Calculated properties

C dangling bond (backed by three C, a C on a Si site of the top layer) with P in place of the C near the interface of SiO2 on the polar faces of 4H-SiC (model 4), 4H-SiC(0001) Si-face/SiO2, interface no. 1, 1.1 Å on the semiconductor side
functional: r2SCAN
remark: one site in one model; not checked against measurements
passivation reaction energy (negative if exothermic) exchanging atoms with black P and graphite (Fermi level at mid-gap of 4H-SiC): -2.75 eV